Simulation summary

Calculations on a free-standing 3 nm thick (010) film of NiSi (space group Pnma) (18 atomic layers, with 3.5 H atoms/nm² adsorbed in an ordered layer on the top face) with r2SCAN meta-GGA yield an adsorbate height h_H measured from the film's topmost atom of 1.34 Å and a d<sub>min</sub>(H_ads–Si) of 1.49 Å.
With RPBE//rev-vdW-DF2, we obtain for AlI<sub>3</sub> on the Al/Co-terminated (110) surface of CoAl at an initial I coverage of 3.3 atoms nm⁻² (0.91 nm² cell) (remark: the same calculation in rev-vdW-DF2 missed its lab check on clean surfaces) an energy of adsorption (negative = exothermic) of -0.91 eV.
Calculations on a P atom (bonded to 3 O and C) of intact adsorbed BuPO3H2 on hydroxylated anatase TiO2(001), with 4.7 terminal OH per nm² (coverage 0.78 per nm²) with r2SCAN on r2SCAN+rVV10 geometries (remark: the real surface's full reconstruction is left out) yield an initial-state Bader charge of P (no core hole) of 3.52 e, a q<sub>Bader</sub>(P) with the core hole (hole charge included) of 2.81 e and a gain in QTAIM electron population of the adsorbate due to the core hole (exaggerates the charge transfer) of 0.19.
With DD-PBE0 on HSE06 geometries, we obtain for mercury incorporated on the silicon sublattice (Hg<sub>Si</sub>) in alpha-quartz SiO<sub>2</sub> (charge -1, spin 1/2, about C2 symmetry, nucleus: O with 1 Si at 1.58 Å and 1 Hg at 2.20 Å, 2.2 Å from the atom with the most spin, mean of 2 alike) (remark: the sign means little, as η is near 1) a ¹⁷O quadrupole coupling constant of -5.53 MHz.
Calculations on Pmc21 MgZnO<sub>2</sub> doped with 2.6×10^21 cm^-3 Ge on Zn sites (12.5% substitution) (ordered alloy, periodic array of neutral dopants, at the undoped r2SCAN lattice, site symmetry m, no spin-orbit coupling) with TASK on r2SCAN geometries (remark: not checked against measurements; the host is distorted throughout the cell; another form is close in energy, and other methods may prefer it) yield a theoretical second-lowest gap impurity band, mean position relative to the valence band maximum of 1.53 eV, a theoretical E<sub>min</sub> − E<sub>VBM</sub> of the second-lowest impurity band in the gap of 1.28 eV, a theoretical maximum energy of the second-lowest defect band in the gap above the VBM of 1.65 eV, an occupation of the second in-gap impurity band counted up from the lowest of 100 %, a Ge character of the second-lowest impurity band in the band gap of 26 % and a fraction on the neighbours of Ge of the second-lowest impurity band in the gap of 50 %.
Calculations on the reaction B-C + HBr → B-Br + H-C of one molecule with one B-C bond in amorphous SiBCN (hydrogen content 8 at.%, cell composition Si<sub>28</sub>B<sub>24</sub>N<sub>54</sub>C<sub>8</sub>H<sub>10</sub>) (at one 1.61 Å bond picked for a low transition state and for a low product, with the attacked B bonded to 2 N and 1 C, and the leaving C to 4 B at angles of 109°, 111° and 118° to the bond) with transition-state theory on r2SCAN+rVV10 (remark: not checked against measurements; the glass is a bond-switching model; no tunnelling or back reaction) yield a log10 prefactor (s⁻¹, incl. ZPE term, 25 °C) of 13.3, a log10 prefactor (s⁻¹, incl. ZPE term, 400 °C) of 12.9 and a log10 prefactor (s⁻¹, incl. ZPE term, 900 °C) of 12.8.
Calculations on an iron interstitial (Fe<sub>i</sub>) in GaAs (charge +2, spin 2, about C3v symmetry, nucleus: Fe with 4 As at 2.48 to 2.61 Å and 6 Ga at 2.86 to 3.00 Å, part of the defect and with the most spin) with DD-PBE0 on HSE06 geometries (remark: transition-metal guests' couplings missed their lab check; the orbital term is left out, and may be large) yield a ⁵⁷Fe Fermi contact coupling of -10.3 MHz and an axial component T of the ⁵⁷Fe hyperfine tensor (A∥ = a<sub>iso</sub> + 2T) of -3.29 MHz.
Calculations on Si-terminated C49-TiSi<sub>2</sub>(021) with Nb in place of one Si atom 5.1 Å below the surface (axes a < c < b) with r2SCAN+rVV10 on rescaled rev-vdW-DF2 geometries (remark: the same calculation in rev-vdW-DF2 missed its lab check on pure metals; the real surface would probably be partly covered by its own adatoms) yield a substitution energy of Nb for Si relative to bulk Nb and bulk Si of 2.22 eV.
Calculations on an extra Sr atom in amorphous AlN (charge +2, mean over cells' lowest sites) with r2SCAN meta-GGA (remark: this method missed its lab check; a learned potential made the glass) yield a d<sub>NN</sub> of Sr of 2.55 Å.
Calculations on SiH<sub>3</sub>N(CH<sub>3</sub>)<sub>2</sub>* dissociation into N(CH<sub>3</sub>)<sub>2</sub>* + SiH<sub>3</sub>* on ScSi(010) with a mixed Sc/Si termination (c < a < b) with harmonic transition-state theory on optB88-vdW//rev-vdW-DF2 (remark: the same calculation in rev-vdW-DF2 missed its lab check on barriers; the saddle has no imaginary mode on a rigid slab) yield a log10(k<sub>1</sub>/s⁻¹), forward step, T = 200 °C of 11.9, a log10(k<sub>1</sub>/s⁻¹), forward step, T = 300 °C of 12.4, a log10(k<sub>1</sub>/s⁻¹), forward step, T = 400 °C of 12.7, a common logarithm of the rate constant of the back reaction in s⁻¹ per site, at 300 °C and unit coverages of 7.7 and a log10 of the reaction probability per gas-surface collision at 300 °C of 0.0.
Calculations on the reaction Zr(CH3O)(MeCp)2(CH3)(g) + 3 SiH2I2(g) → ZrSi2(s) + MeCpH(g) + cyclo[C(CH2)CHCHCHCH](g) + SiI4(g) + 1/2 C2H4(g) + HCHO(g) + 3 H2(g) + 2 HI(g) (MeCpH: 1-methylcyclopentadiene) with optB88-vdW//rev-vdW-DF2 (remark: this method missed its lab check, putting depositions too far uphill) yield an electronic energy change of the reaction, ΔE of 5.95 eV, a Δ<sub>r</sub>G at 200 °C, p<sub>i</sub> = 1 bar for every gas of 2.13 eV, a Δ<sub>r</sub>G at 300 °C, p<sub>i</sub> = 1 bar for every gas of 1.45 eV and a Δ<sub>r</sub>G at 400 °C, p<sub>i</sub> = 1 bar for every gas of 0.77 eV.
Calculations on a C atom (in CH3; bonded to 3 H, and to Si of the surface; one of 2 alike) of reacted AlMe2(OiPr) (split into Al (on N), 2 × CH3 (on Si) and C3H7O (on Si)) on bare β-Si3N4(0001) (coverage 0.67 per nm²) with PBEsol ΔSCF on r2SCAN+rVV10 geometries (remark: its lab check passed, but had no case like this; the surface is metastable, as it has a lower form; other products may be lower) yield a C 1s core-level binding energy (CLBE, from the surface's pre-adsorption vacuum level, aligned to one measured peak) of 289.56 eV.
With r2SCAN+rVV10, we obtain for a single Pd adatom on Mo(110), with half a layer of O in threefold hollows (2×1) (including any reaction with the surface) (remark: this method missed its lab check; it reacts with the surface, and a lower structure may well be missing) an adatom binding energy E<sub>b</sub>, free-atom reference (positive = bound) of 3.95 eV.
Calculations on boron incorporated on the magnesium sublattice paired with fluorine incorporated on the oxygen sublattice (B<sub>Mg</sub>–F<sub>O</sub>) in MgO (charge +1, spin 1/2, about Cs symmetry, nucleus: O with 1 B at 1.53 Å and 5 Mg at 2.09 to 2.40 Å, 1.53 Å from the atom with the most spin, mean of 2 alike) with PBEsol on HSE06 geometries yield a Fermi contact hyperfine coupling a<sub>iso</sub> of ¹⁷O of -78.2 MHz, an electron–nuclear dipolar coupling constant T for ¹⁷O (A∥ = A<sub>iso</sub> + 2T) of -6.18 MHz, a ¹⁷O quadrupole coupling constant of -4.16 MHz and a local spin population from Voronoi analysis of 0.049 electrons.
Calculations on an O atom (bonded to 3 In and 1 Zn; 3.45 Å from the defect) at an O vacancy (charge 0; the missing O was bonded to 2 In and 1 Zn; nearest metals In at 1.8 Å, Zn at 2.0 Å, In at 2.1 Å, In at 3.5 Å and Ga at 3.5 Å) in amorphous In-Ga-Zn oxide (In:Ga:Zn = 4:2:3) with HSE06 on r2SCAN geometries (remark: such values missed their lab check; a learned potential made the glass) yield a ¹⁷O quadrupole coupling constant (C_Q) of 1.80 MHz.
With r2SCAN-D4/SMD//B3LYP-D4, we obtain for acid hydrolysis of the In–P bond in the InP cluster model In(OH)<sub>2</sub>(H<sub>2</sub>O)-PH<sub>2</sub> by aqueous H<sub>3</sub>O⁺ (6 further explicit waters, etchant at 1 mol/L, hydrolysis) (remark: this method missed its lab check; the change with temperature is unreliable; the metal has fewer neighbors than in many solids, so may react far more easily than its film; the metal may hold too few waters; ωB97M-V's barriers on metals are below measured ones) a log₁₀(k<sub>TST</sub>/s⁻¹) per bond (80 °C, [etchant] = 1 M) of 2.1 and a log₁₀(k<sub>TST</sub>/s⁻¹) per bond (160 °C, [etchant] = 1 M) of 4.0.
With r2SCAN+rVV10, we obtain for the band of the O-H stretch of OH bonded to two Al (2 modes per cell) at the reacting site after the step O-SiMe3* + ZnEt2 → O-ZnEt* + SiMe3Et (earlier: SiMe3(NMe2) binds at O-H and loses NMe2 as HNMe2) on hydroxylated alpha-Al<sub>2</sub>O<sub>3</sub> (0001) carrying 15.3 × 10¹⁴ bridging OH/cm² (1.4 nm² cell) (remark: such values missed their lab check in r2SCAN+rVV10; the product may have lower forms) a minimum harmonic wavenumber among the band's modes of 3858 1/cm, a harmonic frequency ω of the band's highest-frequency mode of 3876 1/cm, a harmonic wavenumber for polarization perpendicular to the surface of 3868 1/cm and an ω<sub>harm</sub> (E ∥ surface) of 3873 1/cm.
With HSE06 hybrid DFT, we obtain for interstitial sulfur diffusion in orthorhombic Si<sub>2</sub>N<sub>2</sub>O (space group Cmc2<sub>1</sub>, orthorhombic) (path: the lowest for long-range travel along one line, charge 0) (remark: a rival form or path lies close; not checked against measurements) a ΔV<sub>m</sub> (> 0 if the migration barrier rises under compression) of 10.5 Å^3, a strain derivative of the migration barrier for biaxial strain in the (001) plane (tensile positive) of -244 meV/% and a strain derivative of the migration barrier for uniaxial stress along [100] (tensile strain positive) of -186 meV/%.
With LAK on r2SCAN geometries, we obtain for a Ga atom (bonded to 4 O; 3.62 Å from the defect) at an O vacancy with one H 4.0 Å away (charge -1; as H on metal; the missing O was bonded to 2 In and 1 Ga; the metals nearest to the vacant site are Zn at 1.7 Å, In at 2.0 Å, In at 2.5 Å, Zn at 3.0 Å and Ga at 3.5 Å) in amorphous phase of InGaZnO<sub>4</sub> (270 K/ps quench) (remark: such values missed their lab check; a learned potential made the glass; it may ionize in a larger cell; metals trap two of the electrons, and in HSE06 such forms are almost never as stable as charge +1; the sign means little, as η is near 1) a ⁷¹Ga quadrupolar coupling constant C_Q of -17.4 MHz.
With HSE06 on r2SCAN geometries, we obtain for c-Ge (Fd-3m) at a substitutional Be doping level of 6.8×10²⁰ cm⁻³ (atomic fraction 1.56%) (periodic array of neutral dopants, at the undoped r2SCAN lattice, no spin-orbit coupling, conduction band edge taken at L) (remark: this method missed its lab check) an upward shift of the absorption onset energy of 0.847 eV, a hole Drude effective mass of 0.314 m₀ and a bare plasma energy of 2.45 eV.
Calculations on the aqueous cleavage of the Hf-O bond of Hf(OH)3-OY(OH)2(H2O) (a cluster model of doped or mixed HfO2) by water (3 further explicit waters, in pure water, hydrolysis) with ωB97M-V/C-PCM//B3LYP-D4 (remark: this method missed its lab check; includes the metal's uptake of water; the metal may hold too few waters; forms with a further bridge, which can be much lower, were left out) yield a Gibbs free energy of activation for Hf–O bond cleavage at 25 °C relative to the separated reactants of -107.1 kJ mol⁻¹ and a ΔG(separated reactants → product complex) at 25 °C of -123.4 kJ mol⁻¹.
With HSE06 on r2SCAN geometries, we obtain for He_i at the Si-terminated core of the 90° Shockley partial of a basal-plane dislocation in hexagonal SiC (space group P6<sub>3</sub>mc, hexagonal) (4H polytype, Burgers vector 1/3⟨1-100⟩, line along ⟨11-20⟩, glide plane (0001), core structure: glide set, with the single-period reconstruction, one defect per 12.3 Å of line) (remark: the same calculation in r2SCAN missed its lab check in Si; the clean core has a lower form, which was corrected for) a segregation energy to the dislocation with E<sub>F</sub> at VBM + 0.76 eV, sign chosen so that positive means attraction of 0.59 eV and a segregation energy to the dislocation with E<sub>F</sub> at VBM + 2.61 eV, sign chosen so that positive means attraction of 0.59 eV.
With DFT (PBEsol), we obtain for the band of the bend of OH bonded to two Hf (the 2nd highest in wavenumber of 4 such; one mode per cell) at the reacting site after the step O-H* + MoO2Cl2 → O-MoO2Cl* + HCl on OH-terminated amorphous HfO<sub>2</sub> (6.7 OH nm⁻²) (1.2 nm² cell) (remark: not checked against measurements; one small patch, and a learned potential made the glass; the product may have lower forms; rough, from few k-points) an in-plane infrared intensity I<sub>x</sub> + I<sub>y</sub> per cell of 120 km/mol.
Calculations on La on Si's site with added H near the interface of nitrided SiO2 on the polar faces of 4H-SiC (2.9 Å into the 4H-SiC from interface 1, the Si face, (0001), of 4H-SiC against nitrided SiO2) with TASK (remark: one site in one model; not checked against measurements) yield an ε(+1/0) − E<sub>VBM</sub>, 4H-SiC of 0.48 eV and an ε(0/-1) − E<sub>VBM</sub>, 4H-SiC of 2.11 eV.
With r2SCAN meta-GGA, we obtain for substitutional Cl at the O site in a-InGaZnO with In:Ga:Zn = 4:1:1 (charge +1, as a chloride ion, with Cl bonded to In at 2.53 Å, In at 2.63 Å, In at 2.74 Å, In at 2.81 Å) (remark: a learned potential made the glass) a highest local vibrational mode frequency of the defect (harmonic, frozen host) of 273 1/cm and a Bader effective charge of that Cl of -0.66 e.
With RPBE//rev-vdW-DF2, we obtain for CH<sub>2</sub>C(CH)CH<sub>2</sub>(ads) → CH<sub>2</sub>C(CH)CH(ads) + H(ads) on RuAl(110) with mixed Al/Ru termination (remark: not checked against measurements) an energy of reaction with all species adsorbed separately of 0.16 eV.
With r2SCAN on HSE06 geometries, we obtain for silicon incorporated on the hafnium sublattice paired with silicon incorporated on the hafnium sublattice (Si<sub>Hf</sub>–Si<sub>Hf</sub>) in HfZrO<sub>4</sub> (space group Pc, monoclinic) (polar orthorhombic phase, Hf and Zr in alternate (001) planes, charge +1, spin 1/2, about C1 symmetry, nucleus: Si with 4 O at 1.64 to 1.67 Å, part of the defect, 2.88 Å from the atom with the most spin) (remark: a lower, rearranged state exists) a local spin population from Voronoi analysis of -0.003 electrons.
Calculations on a surface W atom (bonded to 10 W, and to N of the adsorbate; 0.1 Å above the adsorbate-free surface's top heavy atom; one of 2 alike) beside the adsorbed product of the step NMe2* → MeN=CH2* + H* (earlier: NMe2 is adsorbed alone) on uncovered (110) face of tungsten (coverage 0.88 per nm²) with r2SCAN on r2SCAN+rVV10 geometries (remark: the product may have lower forms) yield an initial-state Bader charge of W (no core hole) of 0.25 e, a q<sub>Bader</sub>(W) with the core hole (hole charge included) of -0.32 e and a highest minus lowest initial-state W 4f7/2 core-level shift (CLS) among like atoms of 0.13 eV.
With r2SCAN on HSE06 geometries, we obtain for calcium incorporated on the gallium sublattice paired with scandium incorporated on the gallium sublattice (Ca<sub>Ga</sub>–Sc<sub>Ga</sub>) in GaN (charge +1, spin 1, about Cs symmetry, nucleus: Ca with 5 N at 2.20 to 2.92 Å, part of the defect, 2.25 Å from the atom with the most spin) a C<sub>Q</sub>(⁴³Ca) of -2.46 MHz and a local spin population from Voronoi analysis of 0.071 electrons.
With DFT (PBEsol), we obtain for the band of the umbrella of CH3 bonded to Al (one mode per cell) at the reacting site after the step AlMe2(OiPr) → AlMe(OiPr)* + Me* on uncovered (0001) face of ruthenium (1.0 nm² cell) (remark: such values missed their lab check in r2SCAN+rVV10; the product may have lower forms) a harmonic frequency of 1124 1/cm.
Calculations on the gas-phase dissociation SbMe2(OiPr) → SbMe2 + OiPr with CCSD(T)//ωB97X-D3(BJ) (remark: not checked against measurements) yield a dissociation energy at 0 K of 3.15 eV.
Calculations on V_In near the Al<sub>2</sub>O<sub>3</sub>/In<sub>0.5</sub>Ga<sub>0.5</sub>As(001) interface (As-terminated In<sub>0.5</sub>Ga<sub>0.5</sub>As) (8.4 Å into the In0.5Ga0.5As from interface 2, the lower As-terminated (001) face of In0.5Ga0.5As against Al2O3, at a site bonded to 4 As) with TASK (remark: one site in one model; shallow levels aren't counted; the defect moves or rebonds away from this site; a broken-symmetry spin state) yield an energetically favoured charge state with E<sub>F</sub> at the top of the In<sub>0.5</sub>Ga<sub>0.5</sub>As valence band of 1 e and a thermodynamically stable charge state at E<sub>F</sub> = E<sub>CBM</sub> in In<sub>0.5</sub>Ga<sub>0.5</sub>As of -3 e.